| compound | symmetry | system | method | electron work function [eV] |
|---|---|---|---|---|
| (011)-oriented Li₂BaSi surface | Pmmn, No. 59 | LiBa termination above Si | r2SCAN meta-GGA | 1.77 |
| (100)-oriented Ta₄FeP surface | P4/mcc, No. 124 | P termination above Ta | r2SCAN meta-GGA | 4.42 |
| (101̄1)-oriented LaMg₂Al₉ surface | R3̄m, No. 166 | Mg termination above Al | r2SCAN meta-GGA | 3.46 |
| (011̄2)-oriented Ti₅Si surface | R32, No. 155 | a half-occupied layer of TiSi termination above Ti | r2SCAN meta-GGA | 3.85 |
| (110)-oriented ZrNb₅ surface | Cmmm, No. 65 | a half-occupied layer of Zr termination above Nb | r2SCAN meta-GGA | 3.72 |
| (101̄1)-oriented LaZrNi₂Ge₂ surface | P3̄m1, No. 164 | Ni termination above Ge | r2SCAN meta-GGA | 3.61 |
| α-PdBi2 | C2/m | (010) surface, ending in PdBi2 over PdBi2 | r2SCAN meta-GGA | 4.27 |
| (101̄0)-oriented LaMg₄Cu surface | P6̄2m, No. 189 | La termination above Mg | r2SCAN meta-GGA | 2.90 |
| (111)-oriented B2 HoHg surface | - | a half-occupied layer of Hg termination above Ho | r2SCAN meta-GGA | 3.48 |
| (110)-oriented Heusler MgNi₂Sb surface | - | MgNi₂Sb termination above MgNi₂Sb | r2SCAN meta-GGA | 4.11 |
| (010)-oriented Ca₂FePtO₆ surface | P2₁/c, No. 14 | 2 O termination above Ca | r2SCAN meta-GGA | 5.67 |
| (100)-oriented Pd₅ZnSe surface | P4/mmm, No. 123 | a half-occupied layer of Pd₂Zn termination above Pd₃Se | r2SCAN meta-GGA | 4.75 |
| AgGeSiP3 | Cm | (100) surface, ending in Ge over P | r2SCAN meta-GGA | 5.43 |
| (001)-oriented YScNi₂Al surface | Imm2, No. 44 | Y termination above Ni₂Al | r2SCAN meta-GGA | 2.37 |
| (100)-oriented spinel Sn₃N₄ surface | - | a half-occupied layer of Sn termination above 2 N | r2SCAN meta-GGA | 5.37 |
| (101)-oriented TbMn₄Al₈ surface | I4/mmm, No. 139 | a half-occupied layer of Al termination above TbMn₂Al₂ | r2SCAN meta-GGA | 3.96 |